{"formula": "substrate-free Hf0.5Zr0.5O2 film with a thickness of 8 cation layers, cut parallel to the (011) plane of the polar Pca21 crystal", "case": "polarization along c, Hf and Zr on alternating planes, (1×2) surface cell of 75 Å² with 3 OH⁻ bound to the positive side and 3 H⁺ to the negative side", "xc": "r2SCAN+rVV10", "remark": "not checked against measurements; includes the effect of the field from its faces' net charge; it may have no barrier to the lower form; only metastable", "surface excess stress per side of the slab, parallel to the 5.25 Å cell axis (negative if compressive) [N/m]": -0.77, "surface excess stress per side of the slab, at right angles to the 5.25 Å cell axis (negative if compressive) [N/m]": 4.04, "absolute off-diagonal in-plane component of the excess stress tensor per face, with one axis along the 5.25 Å cell edge [N/m]": 0.10}